Computed values

AlGaNAs [Pmm2], Pmm2 order with 22% unlike pairs | LDA (remark: doubtful: it includes the strain energy of another functional's geometry) | E$_{rel}$ (reference: Pmm2 ordering, 44% unlike pairs) 2.236 meV/atom
WMo$_2$CrC$_4$ [Pmm2], ordered Pmm2 structure with 67% unlike-atom pairs | TM (remark: doubtful: it includes the strain energy of another functional's geometry) | E$_{rel}$ (reference: Pmm2 ordering, 44% unlike pairs) 6.342 meV/atom